- 4H-SiC in P63mc, vanadium (V, which isn't a vacancy) on Si's site, 4H polytype, charge 0, spin 1/2, on the quasi-cubic site of Si, about Cs symmetry, nucleus: V with 4 C at 1.95 to 1.99 Å, part of the defect and with the most spin: PBEsol on HSE06 geometries (remark: transition-metal guests' couplings missed their lab check; a mean over unlike nuclei or directions; not a gapped ground state in this method; the orbital term is left out, and may be large) isotropic part of the ⁵¹V A tensor -55.9 MHz, dipolar ⁵¹V hyperfine coupling T (A∥ = a_iso + 2T) -44.2 MHz
- gallium arsenide in F-43m, interstitial O at the As core of the vacancy-type Frank partial dislocation, 1/3⟨111⟩ partial dislocation, line along ⟨110⟩, fault in the (111) plane, core configuration of lowest energy found, periodic images of the defect 16.0 Å apart along the line: HSE06 on r2SCAN geometries (remark: not checked against measurements) ground-state charge of the core-segregated defect with EF at the middle of the band gap 0.00 e, equilibrium charge state q in the bulk for EF = E_VBM + Eg/2 0.00 e, (+2/0) transition level above the bulk valence band maximum for the defect at the dislocation core 0.44 eV, (0/-2) transition level above the bulk valence band maximum for the defect at the dislocation core 1.13 eV, (0/-2) transition level above the bulk valence band maximum for the defect in bulk material 1.26 eV